- Sb3As5Se12 (Pm): HSE06+D3 mixing enthalpy with respect to Pnma Sb2Se3 and Pnma As2Se3 12.83 meV/atom